r2SCAN+rVV10 run on P6_3/mmc magnesium(0001) grown on C2/c Ba2ZnO3(001), coincidence cell 2 (remark: this method failed a lab check: work of separation) finished: work of separation = 0.837 J/m²
r2SCAN+rVV10 run on C2/m lutetium pyrosilicate (110) grown on P4_2/mnm germanium dioxide (100) finished: work of separation = 0.554 J/m², shortest distance across = 1.92 Å, interface dipole = -0.346 eV
r2SCAN+rVV10 run on Pnma zirconium(IV) nitride (101) grown on R-3m sodium bifluoride (01-12) finished: work of separation = 0.836 J/m², shortest distance across = 2.27 Å, interface dipole = 1.61 eV
r2SCAN+rVV10 run on Fm-3m aluminum(111) grown on P-62m CaAgAs(10-10) (remark: this method failed a lab check: work of separation) finished: work of separation = 1.65 J/m²
r2SCAN+rVV10 run on R-3m strontium orthovanadate (01-12) grown on Cmc2_1 Y3GaO6(110) finished: work of separation = 1.51 J/m², shortest distance across = 2.17 Å, interface dipole = -0.0677 eV
r2SCAN+rVV10 run on I4/m Ta4N5(001) grown on Im-3m tungsten(100) finished: work of separation = 6.21 J/m², shortest distance across = 2.03 Å, contact potential = -1.46 eV
r2SCAN+rVV10 run on Fm-3m magnesium oxide (100) grown on F-43m zinc selenide (110) finished: work of separation = 0.281 J/m², shortest distance across = 2.95 Å, interface dipole = -0.0435 eV
r2SCAN+rVV10 run on P4/mmm NbIr(110) on I4/mcm Co2B(101) finished: work of separation = 5.07 J/m², shortest distance across = 2.15 Å, contact potential = 0.160 eV
r2SCAN+rVV10 run on Fm-3m scandium antimonide (100) grown on P6_3/mmc silver cobalt oxide (10-10) (remark: this method failed a lab check: work of separation) finished: work of separation = 1.68 J/m²
r2SCAN+rVV10 run on Pm-3m cesium bromide (110) grown on P-4m2 Si3Ge(112) [diamond structure (110)] finished: work of separation = 0.309 J/m², shortest distance across = 2.38 Å, interface dipole = -1.72 eV
r2SCAN+rVV10 run on P6_3/mmc magnesium(10-10) grown on I-42m copper zinc germanium sulfide (001) (remark: this method failed a lab check: work of separation) finished: work of separation = 1.15 J/m²
r2SCAN+rVV10 run on Pm-3m LuPd(100) grown on Fm-3m titanium nitride (100) finished: work of separation = 2.31 J/m², shortest distance across = 2.33 Å, contact potential = 0.903 eV
r2SCAN+rVV10 run on F-43m boron nitride (110) grown on Cc copper germanium sulfide (010) finished: work of separation = 1.02 J/m², shortest distance across = 1.98 Å, interface dipole = 0.0485 eV
r2SCAN+rVV10 run on I4_1/amd tin(110) grown on Pm-3m NdHg(110), coincidence cell 2 finished: work of separation = 1.75 J/m², shortest distance across = 2.79 Å, contact potential = 1.12 eV
r2SCAN+rVV10 run on F-43m indium phosphide (110) grown on R-3m NaInSe2(10-14) finished: work of separation = 0.623 J/m², shortest distance across = 2.61 Å, interface dipole = 0.960 eV
r2SCAN+rVV10 run on I4/mmm Ba2ZrO4(001) grown on I-42d zinc tin arsenide (100) finished: work of separation = 0.924 J/m², shortest distance across = 1.99 Å, interface dipole = -2.34 eV